Simulation summary

crystal & space group & case & theory & remark & result \\
\hline
Ba$_4$GeP & P4/mmm & applied [110]–[001] shear of +1.8% & GGA-PBEsol & - & density of states within about 0.2 eV of the Fermi level 0.741 states/eV per atom; energy relative to the unstrained cell 0.210 meV/atom; shear stress 0.101 GPa \\
LaSn$_2$Y & P4/mmm & in the LaYAl$_2$ lattice & WC & - & density of states within about 0.2 eV of the Fermi level 1.293 states/eV per atom; mean Fermi velocity 3.128 10⁵ m/s \\
Mg$_3$RhSi$_2$Y$_3$ & P$\bar{6}$2m & - & optB88-vdW & - & density of states within about 0.2 eV of the Fermi level 0.516 states/eV per atom \\
SrTiPt2Al & I-4m2 & - & HSE06 & - & density of states within about 0.2 eV of the Fermi level 0.725 states/eV per atom \\
ordered CdSe$_{0.8}$Te$_{0.2}$ & R$\bar{3}$m & - & HSE06 & - & density of states within about 0.2 eV of the Fermi level 0.091 states/eV per atom \\
Al$_2$GaN$_2$Sb & Cm & - & HSE06 & - & density of states within about 0.2 eV of the Fermi level 0.122 states/eV per atom \\
NbPtSe$_6$Ti & P3m1 & - & HSE06+D3(BJ) & - & density of states within about 0.2 eV of the Fermi level 0.286 states/eV per atom \\
Al$_3$AuCa$_3$Si$_2$ & P$\bar{6}$2m & - & r²SCAN & doubtful & density of states within about 0.2 eV of the Fermi level 0.160 states/eV per atom \\
Ta$_5$V & P4/mmm & - & MS-PBEl & - & density of states within about 0.2 eV of the Fermi level 1.434 states/eV per atom \\
CoLaSi & I4$_1$md & in the LaPdSi lattice & WC & - & density of states within about 0.2 eV of the Fermi level 1.167 states/eV per atom \\
rhombohedral ErScO₂ & R-3m & - & WC & - & density of states within about 0.2 eV of the Fermi level 3.826 states/eV per atom; mean Fermi velocity 0.380 10⁵ m/s; spin polarisation near the Fermi level -95.15 %; largest spin moment on one atom 2.635 μB \\
PtPd3 & P-6m2 & on the lattice of PtAu3 & optB88-vdW & - & density of states within about 0.2 eV of the Fermi level 2.626 states/eV per atom; mean Fermi velocity 2.085 10⁵ m/s \\